DFT results

TASK on r2SCAN geometries predicts that S-substituted β-Ga₂O₃ (C2/m, S on O sites, S/(S+O) = 5.56 at.%, 3.2×10²¹ cm⁻³) (periodic array of neutral dopants, site beside 3 Ga (1 of them tetrahedral), at the undoped r2SCAN lattice, no spin-orbit coupling) (remark: not checked against measurements) has a ratio of free-carrier concentration in the host bands to dopant concentration of 0.00. TASK on r2SCAN geometries predicts that 3C-SiC:Ga (F-43m, 0.926% of C sites, [Ga] = 4.5×10²⁰ cm⁻³) (without spin-orbit coupling, periodic arrangement of neutral dopant atoms, undoped bulk r2SCAN cell dimensions) (remark: not checked against measurements; one dopant per cell can't show mixed charge states) has a ratio of free-carrier concentration in the host bands to dopant concentration of 0.00.